First-principles data

According to PBEsol, BaTl₂Se₄ (Cccm) has a hole mass (harmonic mean over directions) of 0.944 m_e, a shear modulus (Hill average) of 12.88 GPa, a Young's modulus (Hill average) of 33.42 GPa, a Poisson's ratio (Hill average) of 0.298 and a longitudinal speed of sound in a polycrystal of 2.618 km/s.
Experiment gives YVO4 (I41/amd) a band gap of 3.7 eV (host lattice of activated phosphor). At the SCAN level, yttrium orthovanadate (YVO₄) (P4/nbm) shows a computed smallest direct gap of 2.619 eV.